Calculated properties

| compound | symmetry | functional | remark | K0 [GPa] |
|---|---|---|---|---|
| cubic Ta2WNb | F-43m, no. 216 | DFT (r2SCAN) | - | 222 |
| tetragonal SrHfPt | P4/nmm, no. 129 | DFT-PBEsol | - | 61 |
| tetragonal PdNiSn | P4/nmm, no. 129 | hybrid DFT (HSE06) | doubtful: the cell is unstable against strain in DFT | 145 |
| tetragonal HfCoCuSi2 | I-4m2, no. 119 | MACE-MPA-0 (machine-learned potential) | - | 162 |
| hexagonal Y3AuAl3Ge2 | P-62m, no. 189 | DFT-PBEsol | - | 91 |
| Pd4AuGaP | P4/mmm | DFT-PBEsol | - | 183 |
| monoclinic CdZn2Te3 | Cc, no. 9 | DFT-PBEsol | - | 47 |
| tetragonal In2BP3 | I-4m2, no. 119 | SOGGA | - | 88 |
| rhombohedral ordered AlAs0.25Sb0.75 | R3m, no. 160 | DFT-PBEsol | - | 57 |
| YMoN3 | P21/m | PET-OMAD-S (machine-learned potential) | - | 130 |
| monoclinic Cs2HfCl4Br2 | C2/m, no. 12 | optB88-vdW | - | 18 |
| tetragonal Mg2PtRhCu4 | I4/mmm, no. 139 | DFT-PBEsol | - | 147 |
| orthorhombic Nb5Mn | Cmmm, no. 65 | hybrid DFT (HSE06) | - | 189 |
| cubic Mg6In2N | Fm-3m, no. 225 | DFT-PBEsol | - | 53 |
| monoclinic ordered Sn0.5Ge0.5As | Cm, no. 8 | MACE-MPA-0+D3(BJ) (machine-learned potential) | - | 41 |
| tetragonal NiTa | P4/nmm, no. 129 | DFT (LDA) | - | 244 |
| rhombohedral BaSr2Y4O9 | R3, no. 146 | DFT-PBEsol | - | 116 |
| tetragonal ordered InP0.25As0.5Sb0.25 | I-4, no. 82 | DFT (r2SCAN) | - | 56 |
| monoclinic Na2AcBiSe4 | P2/m, no. 10 | DFT-PBEsol | - | 35 |
| tetragonal Ag2ZnSiO4 | I-4, no. 82 | SevenNet-l3i5 (machine-learned potential) | - | 100 |
| cubic RhAgCu4 | F-43m, no. 216 | HISS | - | 139 |
| tetragonal LaAuGa6 | P4/mmm, no. 123 | PET-OMAD-S (machine-learned potential) | - | 73 |
| trigonal ZrHf2S2Se4 | P3m1, no. 156 | HSE06+D3(BJ) | - | 44 |
| Ca2IrGaN | P4/mmm | DFT-PBEsol | - | 88 |